Computed values

compound & space group & method & result \\
\hline
BaAg$_3$Ga$_2$ & P6/mmm & r²SCAN & nearest-neighbour bond length d(Ag–Ga) 2.75 angstrom; nearest-neighbour bond length d(Ba–Ga) 3.45 angstrom \\
Li$_2$FeV(PO$_4$)$_2$(OH)$_2$ & P$\bar{1}$ & r2SCAN+U & nearest-neighbour bond length d(H–O) 0.98 angstrom; nearest-neighbour bond length d(P–O) 1.53 angstrom; nearest-neighbour bond length d(Li–O) 1.98 angstrom; nearest-neighbour bond length d(V–O) 1.98 angstrom; nearest-neighbour bond length d(Fe–O) 2.01 angstrom \\
CuSc$_6$S$_5$ & C2/m & r²SCAN & nearest-neighbour bond length d(Cu–Sc) 2.58 angstrom; nearest-neighbour bond length d(Sc–S) 2.61 angstrom \\
C$_{20}$H$_{13}$N$_3$S & P$\bar{1}$ & r2SCAN+rVV10 & nearest-neighbour bond length d(C–H) 1.08 angstrom; nearest-neighbour bond length d(C–N) 1.33 angstrom; NN C–C separation 1.36 angstrom; nearest-neighbour bond length d(C–S) 1.73 angstrom \\
AgNi4S8 & F-43m & r²SCAN & nearest-neighbour bond length d(Ni–S) 2.26 angstrom; nearest-neighbour bond length d(Ag–S) 2.38 angstrom \\
In$_2$SiF$_6$ & P$\bar{3}$m1 & r²SCAN & nearest-neighbour bond length d(Si–F) 1.70 angstrom; nearest-neighbour bond length d(In–F) 2.90 angstrom \\
C36H44 & P-1 & r2SCAN+rVV10 & nearest-neighbour bond length d(C–H) 1.08 angstrom; NN C–C separation 1.36 angstrom \\
BaCa$_3$Rh & Pm$\bar{3}$m & r²SCAN & nearest-neighbour bond length d(Ca–Rh) 2.85 angstrom; nearest-neighbour bond length d(Ba–Ca) 4.03 angstrom \\
CuRuTeO6 & C2/c & r²SCAN & nearest-neighbour bond length d(Te–O) 1.94 angstrom; nearest-neighbour bond length d(Ru–O) 1.95 angstrom; nearest-neighbour bond length d(Cu–O) 2.05 angstrom \\
Zr4RhCd & P4/mmm & r²SCAN & nearest-neighbour bond length d(Zr–Rh) 2.85 angstrom; nearest-neighbour bond length d(Zr–Cd) 3.10 angstrom \\
Sc4Pd5Pt & C2/m & r²SCAN & nearest-neighbour bond length d(Sc–Pd) 2.67 angstrom; nearest-neighbour bond length d(Sc–Pt) 2.72 angstrom; nearest-neighbour bond length d(Pd–Pt) 2.80 angstrom \\
CmTiO3 & Pnma & r2SCAN+U & nearest-neighbour bond length d(Ti–O) 2.02 angstrom; Cm–O nearest-neighbor distance 2.33 angstrom \\